DFT results

## hexagonal Ir6HfSi4 (P-6m2, No. 187), Vac_Si^{0} defect (6-fold site), 33-atom cell, μi = μi(pure element)
DFT (PBEsol) results
formation energy E_f: 3.27 eV